TiGeSi [No. 12] / SCAN / density of states within about 0.2 eV of the Fermi level: 0.482 states/eV per atom
BaZn4GeSi2 [P4/mmm] / HISS+SOC / density of states within about 0.2 eV of the Fermi level: 0.108 states/eV per atom
K2SnNbO6 (potassium tin niobium oxide) [No. 225] / r2SCAN / density of states within about 0.2 eV of the Fermi level: 0.503 states/eV per atom / shear modulus (Hill average): 94.86 GPa / Young's modulus (Hill average): 238.7 GPa / elastic constant C11: 337.6 GPa / elastic constant C12: 78.06 GPa / elastic constant C44: 76.76 GPa
Ti2Cd intermetallic [No. 139], constrained to the Ti2Ir lattice / LDA+SOC / density of states within about 0.2 eV of the Fermi level: 1.014 states/eV per atom / mean Fermi velocity: 2.778 10⁵ m/s
ZnLi3 [I4/mmm] / LDA / density of states within about 0.2 eV of the Fermi level: 0.381 states/eV per atom / mean Fermi velocity: 8.323 10⁵ m/s
TaNbS2Se2 [No. 156] / TASK / density of states within about 0.2 eV of the Fermi level: 0.807 states/eV per atom
Rh2AuGe (rhodium gold germanide) [No. 123], constrained to the Rh2CuGe lattice / MS-B86bl / density of states within about 0.2 eV of the Fermi level: 0.500 states/eV per atom / mean Fermi velocity: 4.159 10⁵ m/s
Ca2Au3Si (calcium gold silicide) [No. 166] / PBEsol / density of states within about 0.2 eV of the Fermi level: 0.363 states/eV per atom / shear modulus (Hill average): 37.67 GPa / Young's modulus (Hill average): 99.67 GPa / elastic constant C11: 150.8 GPa / elastic constant C12: 68.97 GPa / elastic constant C13: 64.73 GPa
Ba4Zn intermetallic [No. 139] / PBEsol / density of states within about 0.2 eV of the Fermi level: 1.554 states/eV per atom / shear modulus (Hill average): 7.43 GPa / Young's modulus (Hill average): 18.38 GPa / elastic constant C11: 29.62 GPa / elastic constant C12: 3.19 GPa / elastic constant C13: 5.87 GPa
SrScIr4 intermetallic [No. 216], constrained to the SrYIr4 lattice / PBEsol+U / density of states within about 0.2 eV of the Fermi level: 0.934 states/eV per atom
YIr3B2 (yttrium iridium boride) [No. 191] / PBEsol+SOC / density of states within about 0.2 eV of the Fermi level: 0.352 states/eV per atom
V3Mo2Rh intermetallic [No. 123], constrained to the Ta3Mo2Rh lattice / rSCAN / density of states within about 0.2 eV of the Fermi level: 0.862 states/eV per atom